Calculated properties

Compound	Symmetry	System	Method	Remark	Result
Al₅As₃PSb	Imm2, no. 44	same cell size and shape as Ga₅PAs₃Sb	DFT-PBEsol	doubtful	conduction-band effective mass 0.34 m₀
Hf₅O₃Zr	R3, no. 146	-	DFT-PBEsol	-	C33 316.7 GPa; C44 112.4 GPa; VRH Poisson's ratio 0.264; longitudinal sound velocity v_l (polycrystalline) 5.094 km/s; v_t (polycrystal) 2.885 km/s; Debye temperature Θ_D from the average sound velocity 386.0 K
Cu₆GePt	P6̄m2, no. 187	-	DFT-r2SCAN	-	density of states N(E) averaged over approximately E_F ± 0.2 eV 0.286 states/eV per atom
Kr	Im-3m	-	rVV10	doubtful	hole eff. mass (directional harmonic avg.) 1.646 m₀